Benchmark for KCu4As2 (R-3m)

Lattice constant a. Calculations give 4.14 Å with DFT-PBE. Experiment gives 4.12 Å (CaCu4P2 type).

Lattice constant c. Calculations give 26.14 Å with DFT-PBE. Experiment gives 25.956 Å (CaCu4P2 type).